Computed values

NbAl₃ (space group I4/mmm), D0₂₂, strain along the (100) normal only, in-plane cell frozen
functional: r2SCAN
distance between the Al-Al neighbours that the load stretches most (at 0% tensile strain): 2.710 Å
distance between the Al-Al neighbours that the load stretches most (at 1.2% tensile strain): 2.726 Å
distance between the Al-Al neighbours that the load stretches most (at 3% tensile strain): 2.751 Å
distance between the Al-Al neighbours that the load stretches most (at 6% tensile strain): 2.792 Å
distance between the Al-Al neighbours that the load stretches most (at 9% tensile strain): 2.834 Å
distance between the Al-Al neighbours that the load stretches most (at 12% tensile strain): 2.877 Å